Computed values

PBE+D3(BJ) predicts that a sheet of ZrSSe (two layers, parallel, Se over Zr) has a calculated band gap of 0.42 eV.

AM05 gives CN₂NbTaTi (P1) (2 + 2 superlattice) a calculated band gap of 0.00 eV.

DFT (LDA) gives a two-dimensional crystal of C₂NbSb a calculated band gap of 0.77 eV.

DFT-PBE predicts that AsNb₄P₃ (Cm) has a calculated band gap of 0.00 eV.